Computed values

The I2 stacking fault on (0001) in hexagonal AlN (P6_3mc) (ε⊥ = −3% (tension positive), energies as enthalpies at the resulting constant normal stress) was studied in HSE06 on r²SCAN geometries, where its electron potential-energy step across the fault, towards the cation face equals -0.806 eV.
An H atom (of a hydroxyl; nearest O at 1.003 and 1.68 Å; its O has In at 2.13 Å (which has 6 O), In at 2.27 Å (6 O), In at 2.30 Å (6 O)) at interstitial H (charge +1; as a hydroxyl; nearest metals In at 2.5 Å, In at 2.7 Å, In at 2.7 Å, In at 2.9 Å and In at 3.0 Å) in amorphous indium-gallium oxide (3:1 In:Ga) was studied in LAK on r²SCAN geometries (remark: such values missed their lab check, which had only other elements; a learned potential made the glass; includes a lasting rearrangement of the glass), where its ²H quadrupole coupling constant C_Q equals 0.185 MHz and its quadrupole asymmetry parameter η equals 0.05.
Within ωB97M-V/SMD//B3LYP-D4 with 12 explicit outer waters, ligand substitution in aqueous medium ([WO2(OH)2(H2O)2] + C4H6O5 ⇄ [WO(C4H4O5)(OH)2] + 3 H2O) (ligand, in any protonation state: L-malate) (remark: not checked against measurements, and ωB97M-V/SMD's mean absolute error on binding constants is 1.8 log units) is found to have a log10 equilibrium constant (25 °C) of 4.9 and a standard-state reaction Gibbs free energy (25 °C) of -28.2 kJ/mol.
Within transition-state theory on r²SCAN+rVV10, the reaction HfCp(NMe2)3 → C11H22HfN3* + H* (by C-H scission; HfCp(NMe2)3 = (cyclopentadienyl)tris(dimethylamido)hafnium) at a full inhibitor layer of bis(dimethylamino)dimethylsilane (bound by SiMe2(NMe2)2 → SiC6H17N2* + ½ H2; 1.9 per nm²), less one molecule per cell, on clean (0001) surface of ruthenium (1.57 nm² supercell, gas pressure 10 Pa) (remark: not checked against measurements; with estimated vibrations) is found to have an Arrhenius Ea of the reaction from the adsorbed state at 250 °C of 0.55 eV, a log10 of the prefactor of the reaction from the adsorbed state in s⁻¹ at 250 °C of 13.1, a log10(k/s⁻¹) from the adsorbed state at 250 °C of 7.8, a lg(k_rev/s⁻¹), T = 250 °C of 4.4 and a log10 of the fraction of impinging molecules that react at 250 °C of 0.0.
a single Cu adatom on two layers of pseudomorphic Ni on Cu(111) was studied in transition-state theory on RPBE with PBEsol's prefactor (remark: not checked against measurements; the added element's arrangement is assumed; only a scale, as the barrier is under 3 kT), where its single-path hopping rate in the most favorable direction at 25 °C equals 1.6e+11 s⁻¹, its single-path hopping rate in the most favorable direction at 100 °C equals 2.7e+11 s⁻¹, its single-path hopping rate in the most favorable direction at 250 °C equals 4.8e+11 s⁻¹ and its single-path hopping rate in the most favorable direction at 400 °C equals 6.7e+11 s⁻¹.
Intact adsorbed AlEt3 on bare Si(100) in the p(2×2) buckled-dimer reconstruction (surface concentration Γ = 0.85 nm⁻²) was studied in r²SCAN on r²SCAN+rVV10 geometries (remark: at best metastable, as a reacted form is lower), where its ΔVL on adsorption with respect to the adsorbate-free substrate equals -0.22 eV.
Within a collision-limit estimate on PBE0-D3(BJ), the gas-phase reaction GaEt3(thf) → GaEt3 + THF (thf: tetrahydrofuran) (remark: not checked against measurements) is found to have a log10 of an upper bound on the high-pressure rate constant in s⁻¹ at 200 °C of 12.6.
An N atom (in C6H18N3Si; bonded to 2 C and Si) of reacted SiH(NMe2)3 (split into C6H18N3Si (on Rh) and H (on Rh)) on pristine rhodium (111) substrate (surface concentration Γ = 1.01 nm⁻²) was studied in PBEsol ΔSCF on r²SCAN+rVV10 geometries (remark: not checked against measurements; other products may be lower; the hole is probably overscreened in this small cell), where its N 1s binding energy shift with respect to N bound to 2 C and one Si in gaseous tris(dimethylamino)silane after addition of the adsorbate-free substrate's work function equals -0.19 eV.
the gas-phase dissociative electron attachment e⁻ + IrCp(PMe3) → Ir(PMe3)⁻ + Cp was studied in B2GP-PLYP-D3(BJ)//ωB97X-D3(BJ) (remark: not checked against measurements; a ground state's spin is unsure), where its thermochemical threshold Eth(0 K) equals 2.82 eV.
Within ωB97M-V//PBE0-D3(BJ), the gas-phase reaction GeMe3(NMe2) → GeHMe3 + MeN=CH2 (remark: not checked against measurements) is found to have an enthalpy change of the reaction at 298 K of 104.6 kJ/mol, a Gibbs free energy of reaction at 298 K and 1 bar of 56 kJ/mol, a Gibbs free energy of reaction at 500 K and 1 bar of 22 kJ/mol and a Gibbs free energy of reaction at 700 K and 1 bar of -11 kJ/mol.
Interstitial Ni at the Ga core of the 30° Shockley partial in GaAs (F-43m) (Burgers vector 1/6⟨112⟩, line along ⟨110⟩, glide plane (111), core structure: glide set, with its core atoms paired along the line, one defect per 16.0 Å of line) was studied in dielectric-dependent r²SCAN hybrid on r²SCAN geometries (remark: the same calculation in r2SCAN missed its lab check in Si), where its Eb to the dislocation (q = 0, Eb > 0 attractive) equals 0.58 eV.
HF/Ge(100) at a coverage of 1.6 HF per nm², starting from the clean p(2×2) buckled-dimer surface (A = 1.28 nm² per surface cell) was studied in HSE06//r²SCAN+rVV10 (remark: r2SCAN+rVV10 missed its lab check on level shifts), where its vacuum level offset between the modified and unmodified surfaces (modified minus unmodified), referenced to the bulk-like region of the slab equals 0.59 eV.